compound; system; method; remark; E_seg at the most favorable segregation site, relative to a substitutional site in bulk Mo (negative if bound) [eV]
copper solute at the Σ9 (221)[1-10] coincidence-site-lattice symmetric tilt boundary in bcc molybdenum; one solute atom per 0.89 nm²; PBEsol; the same calculation in r2SCAN missed its lab check; -1.37